First-principles data

Formula	Symmetry	Method	Lattice parameter along the a axis [Å]	Lattice constant b [Å]	Unit cell dimension c [Å]
triclinic Cd2NiO8V3	#2	PBE+U	6.181	6.191	6.219